Simulation summary

Formula; Case; Method; Remark; Energetically favored charge state with EF at the VBM of silicon [e]; Charge state of lowest formation energy at the Si conduction band minimum [e]
nitrogen vacancy (V_N) in the vicinity of the Si4O5N2/Si(001) interface; z = 0.1 Å into a-Si4O5N2 (z = 0 at interface 2), bonding neighbors: 3 Si; DFT (r2SCAN); "one site in one model; shallow levels aren't counted; the defect moves or rebonds away from this site; includes a wider rearrangement of the stack"; 1; -1
interstitial H near the SiO2/Si(111) interface; 9.0 Å into Si, measured from interface 2, 2 Si bonds (q = +1), 1 Si bonds (q = -1); HISS; "one site in one model; shallow levels aren't counted"; 1; -1
vacant O site near the interface of the HfO2/SiO2 stack on the (110) face of Si; 0.6 Å into the amorphous SiO2 from interface 2, the first interface of SiO2 with HfO2, at a site bonded to 2 Hf + 1 Si; DFT (r2SCAN); "one site in one model; shallow levels aren't counted"; 2; 0.00
N(Si)2 dangling-bond defect near the Si(001)/Si3N4 interface; 0.4 Å into the a-Si3N4 from interface 1; hybrid DFT (HSE06); "one site in one model; shallow levels aren't counted; the defect moves or rebonds away from this site"; 1; -1